Simulation summary

At the r²SCAN level, Rb5Pb6O9 in C2/m shows a formation energy per atom of -1.3 eV per atom.